Cu2ZnSiS4 [No. 7] by hybrid DFT (HSE06) -> theoretical band-gap energy 3.05 eV; vs measured: Cu2ZnSiS4 (orthorhombic, wurtzite-derived, Pmn21): band gap 3.04 eV
MgZrIrRh [No. 216], on the lattice of MgTiIrRh by DFT (r2SCAN) -> mean nearest-neighbour distance 2.662 angstrom, average nearest-neighbor distance at the 8-coordinate Zr site 2.662 angstrom
HfTaTi2N4 [No. 47] by MS1 (remark: doubtful: it includes the strain energy of another functional's geometry) -> formation energy from the elements -1.52 eV per atom
YScSi [No. 139] by MACE-MPA-0 (machine-learned potential) -> atomic volume 22.9 Å3/atom
H4SnNBr3 [No. 146] by hybrid DFT (HSE06) -> theoretical band-gap energy 2.90 eV
Li2Pb2PSb [R3m] by DFT (PBEsol) -> density of electronic states g(E) within roughly 0.2 eV on either side of the Fermi level 0.239 states/eV per atom, C11 33.29 GPa, C12 24.44 GPa, C13 25.23 GPa, C33 37.76 GPa, C44 0.92 GPa
Si2Ge3C [No. 44], +0.5% biaxial strain in the (001) plane by DFT (PBEsol) -> density of electronic states g(E) within roughly 0.2 eV on either side of the Fermi level 0.049 states/eV per atom, strain energy 0.478 meV per atom, ⟨σ_∥⟩ (tension positive) 0.874 GPa
NbPtPd4 [No. 10] by hybrid DFT (HSE06) -> atomic volume 15.2 Å3/atom
Al2Sc2Zr [No. 139] by DFT (r2SCAN) -> formation energy from the elements -0.18 eV per atom
MgZr3N [No. 47], -2.4% biaxial strain in the (100) plane by PET-OMAD-S (machine-learned potential) -> strain energy 13.94 meV per atom, ⟨σ_∥⟩ (tension positive) -5.245 GPa
Ta2Ti2MoP5 [No. 187] by DFT (PBEsol) -> formation energy from the elements -0.99 eV per atom
AuCu3Zn4 [No. 123], +3% shear strain between [100] and [001] by DFT (PBEsol) -> density of electronic states g(E) within roughly 0.2 eV on either side of the Fermi level 0.253 states/eV per atom, strain energy 3.408 meV per atom, shear stress 2.666 GPa
ordered Sn0.5Ge2.5C [No. 160], -0.75% biaxial strain in the (0001) plane by PET-OMAD-S (machine-learned potential) -> strain energy 1.067 meV per atom, ⟨σ_∥⟩ (tension positive) -1.283 GPa
B2 PdAl [No. 221] by sX-LDA -> theoretical band-gap energy 0.00 eV
SiSn [P3m1] by r2SCANh -> atomic volume 27.0 Å3/atom
Sr3PBr3 [No. 221] by r2SCAN+SOC -> formation energy from the elements -2.17 eV per atom